Calculated properties

Compound; Symmetry; Case; Theory; Remark; Result
C; Fd-3m; H_i-C_i pair, charge 0, spin 1/2, about Cs symmetry, nucleus: C with 4 C at 1.44 to 1.58 Å, 2.23 Å from the atom with the most spin, mean of 2 alike; r2SCAN on HSE06 geometries; in a test radical the isotropic part was over 25% off the all-electron value; "¹³C isotropic hyperfine parameter a_iso 66.6 MHz; dipolar ¹³C hyperfine coupling constant T (A∥ = a_iso + 2T) 6.09 MHz"
4H-CSi; -; Fe_Si defect, 4H polytype, charge -1, spin 5/2, on the hexagonal site of Si, about C3v symmetry, nucleus: C with 3 Si at 1.84 to 1.85 Å and 1 Fe at 2.01 Å, 2.01 Å from the atom with the most spin, mean of 3 alike; DD-PBE0 on HSE06 geometries; -; "¹³C isotropic hyperfine parameter a_iso 2.80 MHz; dipolar ¹³C hyperfine coupling constant T (A∥ = a_iso + 2T) 2.90 MHz; net unpaired spin inside the atomic Voronoi polyhedron 0.159 electrons"